First-principles data

When Ti3VCr2N6 in C2/m is calculated with HSE12, the volume is 9.2 Å³/atom.